r²SCAN predicts that one Ar atom captured by the Al monovacancy in gold dialuminide in Fm-3m, No. 225 (Ar coordination: 4 Au + 6 Al) has a shortest argon-gold distance of 2.82 Å, a shortest argon-aluminum distance of 3.14 Å and an off-centre distance of argon from the closest ideal aluminum site (vacated) of 0.00 Å.